DFT results

At the r²SCAN+U level, MoReCl7 [#1] shows a density of 3.78 g/cm³ and an energy above competing phases of 74 meV/atom.
As measured, Ag2CO3 (P21/m) has a density of 6077 kg/m³ (298 K). According to r²SCAN+rVV10, Ag2CO3 [P21/m] has a density of 6.32 g/cm³, an energy above competing phases of -85 meV/atom and a cohesive energy of 4.64 eV/atom.
Measurements on SnO (P4/nmm) find a density of 6.4 g/cm³ (tetragonal, PbO (red) type, X-ray) and a cohesive energy of 837.1 kJ/mol (atomisation enthalpy at 298 K). According to PBE, alpha-SnO [P4/nmm] has a density of 5.90 g/cm³, an energy above competing phases of -13 meV/atom and a cohesive energy of 4.41 eV/atom.
Experimentally, Cs2ZrCl6 (Fm-3m) has a density of 3.33 g/cm³ (cubic). According to r²SCAN+rVV10, vacancy-ordered double perovskite Cs2ZrCl6 has a density of 3.45 g/cm³, an energy above competing phases of -161 meV/atom and a cohesive energy of 4.11 eV/atom.
According to r²SCAN+U, Ni7Ti2O11 [#12] has a density of 5.56 g/cm³.
According to r²SCAN+rVV10, PbSe2 [#140] has a density of 7.56 g/cm³, an energy above competing phases of 30 meV/atom and a cohesive energy of 3.25 eV/atom.
At the r²SCAN+rVV10 level, CsCrCl3 [#15] shows a density of 3.57 g/cm³, an energy above competing phases of -10 meV/atom and a cohesive energy of 3.58 eV/atom.
At the r2SCAN level, K3FeTe2O9 [#166] shows a density of 4.75 g/cm³, an energy above competing phases of 53 meV/atom and a cohesive energy of 3.95 eV/atom.